Computed values

* orthorhombic CrVO4: DFT-HSE06 (remark: not the ground state) magnetization M 0.50 Bohr magnetons per atom
* Sc2CoIrO6 (C2/m): SevenNet-l3i5 (machine-learned potential) (remark: doubtful: it relaxed to a cell whose proportions differ from the given one's by over 8%) G_Hill 34.90 GPa, aggregate Young's modulus Y (VRH) 95.08 GPa, polycrystalline Poisson's ratio ν (Hill average) 0.362, longitudinal sound velocity vl (polycrystalline) 5.067 km/s, transverse elastic wave velocity in the polycrystal 2.356 km/s, Debye temperature derived from elastic moduli 349.5 K
* Cu3PTe4 (I-42m), -1% biaxial strain in the (100) plane: MACE-MPA-0 (machine-learned potential) average volume per atom 26.1 Å³/atom
* VSi2C2Sn (P3m1): DFT-PBEsol theoretical density 5.040 g/cm³, ⟨dNN⟩ 2.042 Å, unit-cell parameter a 3.076 Å, c 10.05 Å, average of the 10 shortest interatomic distances from the V site 2.936 Å